First-principles data

Mo3S7TaTe [#156], neutral Mo self-interstitial, 36-atom supercell, referenced to the pure elements by GAM (remark: doubtful: it includes the strain energy of another functional's geometry) -> formation energy 3.46 eV
Al5Ca4NiO13 [#112], intermediate defect pair by r2SCAN meta-GGA -> net spin moment of the cell 6 μB, largest spin moment on one atom 1.974 μB
Cu2La, thin film exposing the (110) face, thickness ≈ 13 Å, Ag substituted for the outermost Cu by DFT (PBEsol) -> mean distance to the nearest neighbour 2.622 Å, height between the outermost atoms 11.60 Å, distance from a replaced site to the nearest atom of the rest of the film 2.533 Å
Co4FeSb4 [#87] by r2SCAN meta-GGA -> density of states within about 0.4 eV of the Fermi level 0.587 states/eV per atom, spin polarisation near the Fermi level -19.07 %, largest spin moment on one atom 3.000 μB
ScAg3As2O8 [C2/m] by HSE06 hybrid DFT -> calculated widest gap near the Fermi level 2.732 eV, calculated gap between filled and empty levels 2.732 eV
Nb2PtSe6 [#12] by BEEF-vdW -> density of states within about 0.2 eV of the Fermi level 0.203 states/eV per atom
Al12Ni [#204] by DFT (PBEsol) (remark: without LO-TO splitting) -> highest zone-center phonon frequency 334 cm-1
Co4FeMn5 [#123] by PET-OMat-S (machine-learned potential) -> elastic constant C44 119.0 GPa, Poisson's ratio (Hill average) 0.259, longitudinal speed of sound in a polycrystal 6.000 km/s, transverse speed of sound in a polycrystal 3.421 km/s, elastic Debye temperature 502.4 K
Ba6FO5 [#12] by optB88-vdW (remark: doubtful: it includes the strain energy of another functional's geometry) -> formation energy -3.04 eV/atom
GaO8V3 [#8] by PBE0 (remark: doubtful) -> calculated widest gap near the Fermi level 1.454 eV, calculated gap between filled and empty levels 1.454 eV
Ge3S2Se6Zr [#1] by LDA (VWN) (remark: doubtful: it includes the strain energy of another functional's geometry) -> energy of mixing from Zr2SSe3 and Ge2SSe3 in the P-1 structure 57.10 meV/atom
SnPbTi2O6 [I4mm] by RS-DDH -> calculated band gap 2.45 eV